Computed values

DFT (PBEsol) gives thiospinel CuTi2S4 (Fd-3m) (remark: doubtful) a density of states within about 0.4 eV of the Fermi energy of 0.470 states/eV per atom.
DFT (PBEsol) predicts that MnFeNi2 (Pmm2) has a density of states within about 0.4 eV of the Fermi energy of 1.194 states/eV per atom, a spin polarisation of the electronic states near the Fermi level of 16.49 % and a maximum site-projected spin moment of 2.433 μ_B.